Calculations on a C dangling bond (backed by three Si) with added F near the interface of SiO2 on the polar faces of 4H-SiC (model 3) (0.9 Å into the 4H-SiC from interface 2, the C face, (000-1), of 4H-SiC against SiO2) with HSE06 (remark: one site in one model; shallow levels aren't counted; a lower structure may be missing) yield a most stable charge state from the VBM to the CBM of 4H-SiC of 0.00 e.